double perovskite La2LiO6Sb; r²SCAN; magnetic moment: 0.0 μB/atom
tetragonal scandium aluminum silicide (ScAlSi) (P4/nmm); r²SCAN; formation energy: -0.5 eV/atom
trigonal Ag2C12Se3Sr2 (P3); r2SCAN+rVV10; formation energy: -0.5 eV/atom
trigonal magnesium lead phosphide (Mg2PbP2) (P-3m1); r2SCAN+rVV10; formation energy: -0.5 eV/atom
orthorhombic vanadium iridium phosphide (VIrP) (Pnma); r²SCAN; magnetic moment: 0.0 μB/atom
monoclinic BaFe2S2Se2 (C2/m); r²SCAN; magnetic moment: 0.0 μB/atom
orthorhombic strontium manganese antimonide (SrMnSb2) (Pnma); GGA-PBE; volume: 28 Å³/atom
tetragonal Bi2BrO4Tl (P4/mmm); vdW-DF-cx; volume: 17 Å³/atom